Simulation summary

According to HSE06 hybrid DFT, a regular Si atom (as a self-trapping site) near the interface of monoclinic HfO2(001) on amorphous SiO2 (0.6 Å into the amorphous SiO2 from interface 1, at a site bonded to 4 O) (remark: one site in one model; includes a wider rearrangement of the stack; this method missed its lab check) has an E_t − E_V (0/-2, m-HfO2) of 5.21 eV, an E_CBM(monoclinic HfO2) − ε(0/-2) of 0.47 eV, an ε(0/-2) − E_VBM, a-SiO2 of 5.76 eV and a (0/-2) charge transition level below the CBM of amorphous SiO2 of 1.71 eV.